Task: estimate the r2SCAN result for BaSi2B2O8 in P-3.
Answer: electronic permittivity 2.65, lowest optical vibration 70 cm⁻¹, highest vibration at Γ, with the longitudinal shift 1430 cm⁻¹ and polar coupling factor 1/ε∞ − 1/ε0 0.252

Task: estimate the G₀W₀@r2SCAN result for Cs2NaSbS4 in I-42m.
Answer: least direct gap by G0W0 from r2SCAN 4.35 eV and excess of the least direct gap over the band gap by G0W0 from r2SCAN 0.00 eV